DFT results

Within DFT-PBEsol, Ga substituting for Si in Mg2GeSiN4 (space group Pc) (1 in 4) is found to have a net spin magnetic moment per cell of 0.929 μB and a maximum local spin moment of 0.127 μB.
The (010) surface of NiSi (space group Pmmn) (16.3 Å film) was studied in DFT-PBEsol, where its nearest-neighbor distance averaged over all atoms equals 2.318 Å, its film thickness t from the outermost nuclear positions equals 14.66 Å and its shortest interatomic distance equals 2.256 Å.
Sc2InN3 (scandium indium nitride) (space group I4/mmm, #139) was studied in DFT-r2SCAN, where its B0 equals 203 GPa.
Within DFT (LDA), the (11-20) ferroelectric lithium metaniobate surface (space group R3c, #161) (7.8 Å thick) is found to have an electron affinity of 4.44 eV. Experimentally, LiNbO3 (R3c) has an electron affinity of 1.5 eV.